1. baddeleyite-type HfO2, Pd incorporated on the Hf sublattice (Pd_Hf), charge -1, spin 1/2, about C1 symmetry, nucleus: O with 2 Hf at 1.99 to 2.06 Å and 1 Pd at 2.22 Å, 2.22 Å from the atom with the most spin: r2SCAN on HSE06 geometries nuclear quadrupole coupling constant of ¹⁷O -2.94 MHz, Voronoi spin population of the atom 0.135 electrons